Computed values

| Crystal | Case | Functional | Ionization potential [eV] |
|---|---|---|---|
| MoTe2 | sheet | DFT-PBEsol | 4.03 |